First-principles data

1. GaInO3 (R-3, no. 148), [1-100], [11-20] shear strain component = +3.38%: PBE0 computed minimum direct energy gap 3.855 eV; vs measured: unstrained GaInO3 (β-Ga2O3 type, C2/m): band gap = 3.3 eV (approximate)
2. Ba4Ta2O9 (P63/m), -1.2% biaxial strain in the (0001) plane: HSEsol computed minimum direct energy gap 5.637 eV